DFT results

crystal, symmetry, system, functional, remark, result, experiment
zinc blende InP, -, "(110) facet, film 6.3 angstroms in thickness", HSEsol, -, CBM depth below vacuum 4.38 eV, "electron affinity = 4.38 eV (single crystal, (110) face, photoelectric threshold minus gap)"
ordered Ta₀.₅Nb₀.₅C, #187, "(112̄0) facet, film 7.8 angstroms in thickness", PW91, -, D(E) averaged from about 0.2 eV below to about 0.2 eV above EF 0.669 states/eV per atom, -
CdBeSeTe, #156, "Bi substituting for Se, site fraction 1/9", r2SCAN, doubtful, net spin magnetisation per cell 1 μ_B, -
In₂Si₂O₇, #12, "(110) facet, film 10.4 angstroms in thickness", HSE06@PBE, -, CBM depth below vacuum 4.59 eV, -